With r2SCAN meta-GGA, we obtain for a Zn substitutional on Si (site 1 of 2) in keatite (SiO$_2$) [P4$_3$2$_1$2] (1 in every 12 substituted) a total spin moment per cell of 2 μ_B and a highest spin moment of any atom of 0.417 μ_B.
With DFT-LDA, we obtain for S substituting for Br (2-fold site) in InCdBr3 [Pnma] (1 in 24) a total spin moment per cell of 1 μ_B and a highest spin moment of any atom of 0.548 μ_B.